Computed values

wurtzite AlN with Sc on 45.8% of the cation sites (stress-free, one quasi-random Al26Sc22N48 cell, uniform polarization reversal through the layered hexagonal structure) was studied in HSE06 on r²SCAN+rVV10 geometries, where its calculated band gap (at the transition state) equals 2.59 eV. Within PBEsol, HfO2 in the tetragonal P42/nmc structure with Al replacing 6.25% of the cations, charge-balanced by vacancies on 1.56% of the O sites (on a (111) polar-phase template at 0% epitaxial strain, in its own energetically favored orientation, one Hf30Al2O63 quasirandom configuration) (remark: not checked against measurements; the tetragonal cell is distorted, and is tetragonal only on average) is found to have a calculated band gap (counting any defect levels) of 4.18 eV. Within HSE06 on r²SCAN+rVV10 geometries, (Zn, Nb)-codoped GaN in the rocksalt structure (16.7% and 8.33% of cation sites, respectively) (zero external stress, random alloy modelled by one Ga36Zn8Nb4N48 SQS) (remark: this method missed its lab check) is found to have a calculated band gap (counting any defect levels) of 2.29 eV. calcium- and hafnium-codoped wurtzite AlN, with 16.7% and 16.7% of cation sites occupied, respectively (zero external stress, random alloy modelled by one Al32Ca8Hf8N48 SQS) was studied in r²SCAN+rVV10 (remark: the same calculation in HSE06 missed its lab check), where its calculated band gap (counting any defect levels) equals 2.15 eV. the 180° DW parallel to (10-10) in R3c LiTaO3 (X wall with the lattice strained -3% along both directions normal to the polar axis) was studied in HSE06 on r²SCAN+rVV10 geometries (remark: not checked against measurements), where its calculated band gap (of a single domain, on the supercell's k-mesh) equals 5.51 eV, its calculated band gap (with the walls, on the supercell's k-mesh) equals 5.07 eV, its valence band edge relative to a single domain's equals 0.06 eV and its conduction band edge relative to a single domain's equals -0.38 eV. polar orthorhombic (Pca21) HfO2 with Ce on 12.5% of the cation sites, with the dopants filling adjacent cation planes in turn, normal to the polar phase's c axis (stress-free, Hf28Ce4O64 cell, uniform polarization reversal through the tetragonal structure) was studied in HSE06 on r²SCAN+rVV10 geometries, where its calculated band gap (at the transition state) equals 3.99 eV. Within HSE06 on r²SCAN+rVV10 geometries, monoclinic (P21/c) Hf0.5Zr0.5O2 with Sr on 6.25% of the cation sites and compensating vacancies on 3.12% of the O sites (clamped to the polar phase's (001) plane at -2% biaxial strain, in its own lowest orientation, one quasi-random Hf15Zr15Sr2O62 cell) (remark: not checked against measurements) is found to have a calculated band gap (counting any defect levels) of 5.40 eV. the 8-formula-unit perovskite SrTiO3 cell containing 2 Y in place of Ti and 1 vacant O site (lowest-energy configuration found, zero stress, space group P1) was studied in LDA (remark: not checked against measurements), where its calculated band gap equals 2.94 eV. a GaS monolayer on a polar single-layer α-In2Se3 substrate (commensurate 2×2/√3×√3 heterobilayer, twist angle 30°, strain applied to the polar layer, whose dipole points away from GaS on its 6-fold coordinated face) was studied in HSE06 on r²SCAN+rVV10 geometries (remark: not checked against measurements), where its calculated band gap equals 1.17 eV. Be-doped monoclinic ZrO2 (P21/c) with Be on 3.12% of cation sites and charge-compensating vacancies on 1.56% of O sites (on a (111) polar-phase template at 0% epitaxial strain, in its own energetically favored orientation, one Zr31BeO63 quasirandom configuration) was studied in HSE06 on r²SCAN+rVV10 geometries (remark: not checked against measurements; the monoclinic phase is strongly distorted), where its calculated band gap (counting any defect levels) equals 5.43 eV. Within r2SCAN, w-Zn0.67Mg0.33O containing uncompensated V_O at 2.08% of the O sites (zero external stress, random alloy modelled by one Zn32Mg16O47 SQS) (remark: the same calculation in HSE06 missed its lab check) is found to have a calculated band gap (counting any defect levels) of 2.09 eV. the nonpolar orthorhombic Pbcn polymorph of HfO2 at cation fractions of 12.5% Sc and 12.5% Nb (zero external stress, random alloy modelled by one Hf24Sc4Nb4O64 SQS) was studied in r2SCAN (remark: not checked against measurements), where its calculated band gap (counting any defect levels) equals 4.02 eV.